compound; space group; system; method; result
Sr6MgSn(BO3)6; R-3; -; r2SCAN; volume 12.1 Å3/atom
ordered HgSn0.5Si0.5As2; I-4, No. 82; temperature: 300; HSE06; "Γ_4ph/Γ_total of heat-carrying modes (300 K, BTE, HSE06) 24.1 %; mean free path above which phonons carry half of the heat at 300 K (Boltzmann transport, HSE06) 55.3 nm"
chalcopyrite magnesium germanium arsenide; -; temperature: 300; HSE06; "κph at 300 K along the most thermally conductive direction, from the BTE at the HSE06 level 17.12 W/mK; directionally averaged lattice thermal conductivity κL of the isotopically pure crystal at 300 K from the HSE06 phonon BTE 16.11 W/mK; Γ_4ph/Γ_total of heat-carrying modes (300 K, BTE, HSE06) 9.9 %; mean free path above which phonons carry half of the heat at 300 K (Boltzmann transport, HSE06) 177.3 nm; a-axis lattice thermal conductivity at 300 K (BTE, HSE06) 15.04 W/mK; κ_lat along the b axis at 300 K from the phonon Boltzmann equation in HSE06 15.04 W/mK"
mercuric chromate (HgCrO4); Cmcm, No. 63; -; HSE06+D3; calculated VBM–CBM gap 2.81 eV